Calculated properties

Task: estimate the r²SCAN result for Ba3Au4In4 in Immm.
Answer: real dielectric function ε1(633 nm) -9.0 and imaginary permittivity ε″ at 633 nm 11

Task: estimate the r²SCAN result for Sc2Au6In in C2/m.
Answer: real dielectric function ε1(633 nm) -0.43 and imaginary permittivity ε″ at 633 nm 18

Q: What does r²SCAN give for AgPt₃Ba₄ in Pmm2?
A: The real dielectric function ε1(633 nm) is 4.0 and the imaginary permittivity ε″ at 633 nm is 12.

Q: What does r²SCAN give for Cu₄PdY in F-43m?
A: The real dielectric function ε1(633 nm) is -1.1 and the imaginary permittivity ε″ at 633 nm is 15.

Task: estimate the r²SCAN result for Zn₂₃Er₆Ge in Fm-3m.
Answer: real dielectric function ε1(633 nm) -3.8 and imaginary permittivity ε″ at 633 nm 25

Q: What does r²SCAN give for SnGa₃Au₄ in Pmm2?
A: The real dielectric function ε1(633 nm) is -26 and the imaginary permittivity ε″ at 633 nm is 25.

Q: What does r²SCAN give for LuK₃B₂₄ in Amm2?
A: The real dielectric function ε1(633 nm) is 5.0 and the imaginary permittivity ε″ at 633 nm is 1.2.

Task: estimate the r²SCAN result for AgCuSc₂ in P4/mmm.
Answer: real dielectric function ε1(633 nm) -2.4 and imaginary permittivity ε″ at 633 nm 6.7

Q: What does r²SCAN+rVV10 give for diyttrium carbide electride?
A: The real dielectric function ε1(633 nm) is 3.4 and the imaginary permittivity ε″ at 633 nm is 11.

Task: estimate the r²SCAN+rVV10 result for Pd₃YBa₂Sb₄ in P-4m2.
Answer: real dielectric function ε1(633 nm) 5.8 and imaginary permittivity ε″ at 633 nm 9.1

Task: estimate the r²SCAN result for IrCuAu in P4/nmm.
Answer: real dielectric function ε1(633 nm) -15 and imaginary permittivity ε″ at 633 nm 28

Q: What does r²SCAN give for Zn₁₁Mg₂ in Pm-3?
A: The real dielectric function ε1(633 nm) is -16 and the imaginary permittivity ε″ at 633 nm is 55.

Task: estimate the r²SCAN result for ordered Hf₀.₈Zr₀.₂Zn in P4/mmm.
Answer: real dielectric function ε1(633 nm) 6.1 and imaginary permittivity ε″ at 633 nm 27

Task: estimate the r²SCAN result for Mg2CuGe2 in C2/m.
Answer: real dielectric function ε1(633 nm) 10 and imaginary permittivity ε″ at 633 nm 24

Task: estimate the r²SCAN result for WMn₂Si in P4/mmm.
Answer: real dielectric function ε1(633 nm) 19 and imaginary permittivity ε″ at 633 nm 34

Q: What does r²SCAN give for ZnLa₂ in C2/m?
A: The real dielectric function ε1(633 nm) is -14 and the imaginary permittivity ε″ at 633 nm is 24.

Q: What does r²SCAN+rVV10 give for Sc₂PTe₂ in R-3m?
A: The real dielectric function ε1(633 nm) is 1.5 and the imaginary permittivity ε″ at 633 nm is 6.5.

Task: estimate the r²SCAN result for Ca6IrAu in P-31c.
Answer: real dielectric function ε1(633 nm) -7.0 and imaginary permittivity ε″ at 633 nm 7.7

Q: What does r²SCAN give for Al₃CrTi₄ in P4/mmm?
A: The real dielectric function ε1(633 nm) is 4.1 and the imaginary permittivity ε″ at 633 nm is 23.

Task: estimate the r²SCAN+rVV10 result for La2Au2Sb in P4/mbm.
Answer: real dielectric function ε1(633 nm) -4.9 and imaginary permittivity ε″ at 633 nm 19

Q: What does r²SCAN give for RuNiP in P4/nmm?
A: The real dielectric function ε1(633 nm) is -2.1 and the imaginary permittivity ε″ at 633 nm is 20.

Task: estimate the r²SCAN result for Ir₉Y₂B₆ in P6/mmm.
Answer: real dielectric function ε1(633 nm) 6.2 and imaginary permittivity ε″ at 633 nm 13

Q: What does r²SCAN give for Sc2GeSb in Cmcm?
A: The real dielectric function ε1(633 nm) is 8.5 and the imaginary permittivity ε″ at 633 nm is 16.

Q: What does r²SCAN give for ordered ZnGa₁.₅Al₀.₅ in P2₁/m?
A: The real dielectric function ε1(633 nm) is -20 and the imaginary permittivity ε″ at 633 nm is 43.

Q: What does r²SCAN give for Rh₅Sc₂B₂Sb in P4/mbm?
A: The real dielectric function ε1(633 nm) is 6.6 and the imaginary permittivity ε″ at 633 nm is 18.

Q: What does r²SCAN give for CuAu6Zn5 in Cmmm?
A: The real dielectric function ε1(633 nm) is -14 and the imaginary permittivity ε″ at 633 nm is 5.0.

Q: What does r²SCAN give for Au2SbAs in R-3m?
A: The real dielectric function ε1(633 nm) is -24 and the imaginary permittivity ε″ at 633 nm is 17.

Q: What does r²SCAN give for BaAuZnSn2 in I-4m2?
A: The real dielectric function ε1(633 nm) is 6.8 and the imaginary permittivity ε″ at 633 nm is 21.

Task: estimate the r²SCAN result for AuCu₂Pd₅ in Immm.
Answer: real dielectric function ε1(633 nm) -9.4 and imaginary permittivity ε″ at 633 nm 21

Task: estimate the r²SCAN result for Ta₃Ti₃Sb₂ in R32.
Answer: real dielectric function ε1(633 nm) 3.9 and imaginary permittivity ε″ at 633 nm 23

Task: estimate the r²SCAN result for W3Mo in Cmcm.
Answer: real dielectric function ε1(633 nm) 4.2 and imaginary permittivity ε″ at 633 nm 26

Task: estimate the r²SCAN result for Nb2Ru4Zn3 in P-3m1.
Answer: real dielectric function ε1(633 nm) 17 and imaginary permittivity ε″ at 633 nm 40